First-principles data

r²SCAN predicts that the rhombohedral CoIrO₆Sr₃ (112̄0) surface (R3̄c, No. 167) (terminated by 2 Sr over 2 O) has a surface energy of 1.05 J/m².
r2SCAN+rVV10 predicts that the monoclinic Ba₂Se₄V (101̄) surface (P2₁/m, No. 11) (terminated by Ba over Se) has a tensile surface stress averaged over directions of 0.2 N/m.
r²SCAN gives the tetragonal Ga₃MgSr (101) surface (I4̄m2, No. 119) (terminated by a half-occupied layer of Sr over Mg and, on the other side, terminated by a half-occupied layer of Sr over Ga) a mean surface energy of 0.94 J/m² and a mean tensile surface stress averaged over directions of 1.0 N/m.
HSE06 predicts that a germanium vacancy in orthorhombic Ge₄Se₉ (Pca2₁, No. 29) (at (0.17, 0.81, 0.92), Wyckoff 4a) has a transition level above valence band (0/-2) of 1.77 eV and a transition level below conduction band (0/-2) of 0.58 eV.
r2SCAN with HSE06 band edges predicts that interstitial H in Sn3O4 (P42/mbc) (in the growth that favours it most) has a formation energy with Fermi level in mid gap of 1.35 eV.
r²SCAN predicts that the (011) surface of orthorhombic strontium thiogallate (SrGa₂S₄) (Cccm, No. 66) (terminated by 2 S over Ga) has a tensile surface stress averaged over directions of 0.8 N/m.
r2SCAN with HSE06 band edges gives Mg on Sn's site in Mg2SnGeN4 (Pmn21) a unpaired electrons (charge +2) of 0.00, a unpaired electrons (charge 0) of 2, a unpaired electrons (charge -1) of 1 and a unpaired electrons (charge -2) of 0.00.
r2SCAN with HSE06 band edges predicts that nitrogen replacing sulfur in lapieite (CuNiS₃Sb) (4a position (0.21, 0.13, 0.91), optimal growth conditions for forming this defect) has a formation energy with Fermi level at valence band top (charge +1) of 3.08 eV and a formation energy with Fermi level at valence band top (charge -1) of 3.40 eV.
r²SCAN gives the triclinic As₂₆Ga₂₇N (101̄) surface (P1, No. 1) (terminated by Ga₉As₈N over Ga, from the bulk band edges) an electron affinity of 4.38 eV.
r2SCAN with HSE06 band edges predicts that carbon replacing indium in tetragonal In₃Ru (P4₂/mnm, No. 136) (Wyckoff 4c, x = 0, y = 0.5, z = 0, in the chemical potential limit that most favors the defect) (remark: further charges may be stable) has a formation energy with Fermi level at valence band top (charge +1) of 2.62 eV and a formation energy with Fermi level at valence band top (charge -1) of 4.36 eV.
r²SCAN gives the monoclinic FeSi₂Ti₂ (010) surface (C2/m, No. 12) (terminated by FeSi2Ti2 over FeSi2Ti2) an outer atoms move out from slab middle (Fe) of 0.15 Å.
r²SCAN predicts that the orthorhombic ScZr₂ (001) surface (Cmcm, No. 63) (terminated by ScZr₂ over ScZr₂) has a work function of 4.07 eV.